formula  system  method  remark  result
HCOOH* dissociation to COOH* + H* on O/Ru(0001) with 9.8 O atoms/nm²  supercell area of 1.02 nm²  r2SCAN+rVV10//rev-vdW-DF2  the same calculation in rev-vdW-DF2 missed its lab check on clean surfaces' barriers; the barrier may be too high, as the path starts above the reactants' lowest state  activation barrier from the adsorbed reactant 1.07 eV; reverse activation barrier from the separately adsorbed products 0.89 eV; energy of the transition state less that on the clean surface, both relative to the gas 0.82 eV
the reaction Ir(C2H4)2(Cp)* → Ir(cyclo[CCHCHCHCH])(C2H4)2* + H* on Ir(111) precovered with 5.6 CO per nm²  1.61 nm² cell  r2SCAN+rVV10//rev-vdW-DF2  the same calculation in rev-vdW-DF2 missed its lab check on clean surfaces' barriers  activation barrier from the adsorbed reactant 0.37 eV
HCOOH* dissociation to CHOH* + O* on Cl/Rh(211) with 5.6 Cl atoms/nm²  supercell area of 1.07 nm²  optB88-vdW//rev-vdW-DF2  the same calculation in rev-vdW-DF2 missed its lab check on clean surfaces' barriers; the barrier may be too high, as the path starts above the reactants' lowest state  activation barrier from the adsorbed reactant 1.65 eV; reverse activation barrier from the separately adsorbed products 0.77 eV; energy of the transition state relative to the gas-phase reactant 1.00 eV; energy of the transition state less that on the clean surface, both relative to the gas 1.12 eV
splitting of surface-bound H2O2 into 2 surface-bound OH fragments on molybdenum(110) with a pre-existing chlorine coverage of 8.9 atoms per nm²  supercell area of 1.12 nm²  r2SCAN+rVV10//rev-vdW-DF2  the same calculation in rev-vdW-DF2 missed its lab check on clean surfaces' barriers; an adsorbed state may be short-lived; only a state on top of the layer, and a chemisorbed one may have been missed; the barrier may be too high, as the path starts above the reactants' lowest state; the layer rearranges into a higher form than its reference, and a lower one may exist; the saddle is mainly another motion than the bond's breaking  activation barrier from the adsorbed reactant 0.89 eV
RuO(OH)* dissociation to RuO2* + H* on the RuAl(110) surface exposing both Al and Ru  -  rev-vdW-DF2  this method missed its lab check  activation barrier from the adsorbed reactant 0.90 eV
reaction Ni(tmeda)Cl2* → Ni(CH3N(CH3)CH2CHN(CH3)CH3)Cl2* + H* on Al/Ni-terminated NiAl(110) precovered with 11.0 H per nm²  1.64 nm² cell, tmeda: tetramethylethylenediamine  RPBE//rev-vdW-DF2  the surface itself rearranges; may be bound too weakly, as this method favours another spin  activation barrier from the adsorbed reactant 3.04 eV; energy of the transition state relative to the gas-phase reactant 2.91 eV; energy of the transition state less that on the clean surface, both relative to the gas 0.36 eV